Computed values

When the dissociation of adsorbed Al(CH3)2Cl into adsorbed Al(CH3)2 and Cl on Al/Co-terminated CoAl(110) with 14.3 preadsorbed Al atoms per nm² (0.91 nm² surface supercell) is calculated with harmonic transition-state theory on rev-vdW-DF2 (remark: this method missed its lab check on clean surfaces' barriers; an adsorbed state may be short-lived; further bonds break past the saddle), the log10 of the reverse rate constant in s⁻¹ at 300 °C, per site at unit coverages is 11.3.

When Na on a lattice site in zirconium (P63/mmc) is calculated with RPBE on r²SCAN geometries (remark: not checked against measurements), the heat of solution of Na from bulk sodium is 1.62 eV.